Calculated properties

Formula, Case, Functional, Remark, Magnetic moment of the Ti solute [μB]
Ti at the Σ17 (410)[001] symmetric tilt grain boundary in fcc Cu, "substituting for Cu, 1.26 solute atoms per nm²", LDA, the functionals differ on the solute's moment, 0.00